First-principles data

We ran PET-OMAD-S+D3(BJ) (machine-learned potential) on monoclinic MoSeTe (Pm) and found that its lowest zone-center optical phonon frequency (negative if imaginary) is 102.3 cm-1.

When a sheet of GeSSe is calculated with HSE06 hybrid DFT (remark: doubtful), the valence band maximum below the vacuum level is 6.56 eV.